Simulation summary

We ran B3LYP-D4/C-PCM with no outer waters on aqueous [Rh(C5H7O2)(H2O)4]²⁺ (octahedral, singlet, ligand bound by 2 carbonyl O; ligand, in any protonation state: acetylacetonate) and found that its oxygen–hydrogen bond length for the most positive hydrogen is 0.975 Å, its vibrational zero-point energy is 569.2 kJ/mol and its coordination number of rhodium is 6.

We ran B3LYP-D4/C-PCM with no outer waters on the [Ge(C₄H₃O₅)(OH)₃]²⁻ dianion in the aqueous phase (trigonal bipyramidal, singlet, ligand bound by 1 alcohol O and 1 carboxyl O; ligand, in any protonation state: L-malate) and found that its oxygen–hydrogen bond length for the most positive hydrogen is 0.969 Å, its vibrational zero-point energy is 307.9 kJ/mol and its coordination number of germanium is 5.

When aqueous [Mn(C2O4)(OH)(H2O)3]⁻ (octahedral, sextet, ligand bound by 2 carboxyl O; ligand, in any protonation state: oxalate) is calculated with B3LYP-D4/C-PCM with no outer waters, the oxygen–hydrogen bond length for the most positive hydrogen is 0.971 Å, the vibrational zero-point energy is 282.1 kJ/mol and the coordination number of manganese is 6.

When the monocation [Co(C₇H₅O₂)(H₂O)₅]⁺ in water solution (octahedral, quartet, ligand bound by 1 carboxyl O; ligand, in any protonation state: benzoate) is calculated with B3LYP-D4/C-PCM with no outer waters, the oxygen–hydrogen bond length for the most positive hydrogen is 0.971 Å, the vibrational zero-point energy is 598.4 kJ/mol and the coordination number of cobalt is 6.

When the [Ni(C₆H₅N₃)₂(H₂O)₄]²⁺ complex in water (octahedral, triplet, ligand bound by 2 ring N, protonated at ring N ×2; ligand, in any protonation state: benzotriazole) is calculated with B3LYP-D4/C-PCM with no outer waters, the oxygen–hydrogen bond length for the most positive hydrogen is 0.971 Å, the vibrational zero-point energy is 831.1 kJ/mol and the coordination number of nickel is 6.

When the [Co(C₃H₄N₂)(H₂O)₅]³⁺ complex in water (octahedral, singlet, ligand bound by 1 ring N, protonated at ring N; ligand, in any protonation state: imidazole) is calculated with B3LYP-D4/C-PCM with no outer waters (remark: a species may have a lower form), the oxygen–hydrogen bond length for the most positive hydrogen is 0.976 Å, the vibrational zero-point energy is 541.0 kJ/mol and the coordination number of cobalt is 6.

When the [Sn(C₂H₉N₂)(OH)(H₂O)₃]²⁺ complex in water (roughly square pyramidal, singlet, ligand bound by 1 amine N, protonated at amine N; ligand, in any protonation state: ethylenediamine) is calculated with B3LYP-D4/C-PCM with no outer waters, the oxygen–hydrogen bond length for the most positive hydrogen is 0.972 Å, the vibrational zero-point energy is 554.6 kJ/mol and the coordination number of tin is 5.